C54 RuAl2(111)/orthorhombic LiC(101) was studied in r²SCAN+rVV10 with HSE06 band edges, where its band offset VBM(RuAl2) − VBM(LiC) equals 4.23 eV and its band offset CBM(RuAl2) − CBM(LiC) equals 0.180 eV. Within r²SCAN+rVV10, P63/mmc Os(0001) on Fm-3m BaSe(100) (remark: this method failed a lab check: work of separation) is found to have a work per unit area to separate the interface into two free surfaces of 1.14 J/m^2. Within r²SCAN+rVV10 with HSE06 band edges, orthorhombic perovskite YScO3(110)/foordite SnNb2O6(100) is found to have a band offset VBM(YScO3) − VBM(SnNb2O6) of -1.48 eV and a band offset CBM(YScO3) − CBM(SnNb2O6) of 2.34 eV. Within r²SCAN+rVV10, Fm-3m Ag(110) on P-1 In4Sn3O12(001) is found to have a shortest interatomic distance across the interface of 2.23 Å and an interfacial dipole shift of -0.894 eV.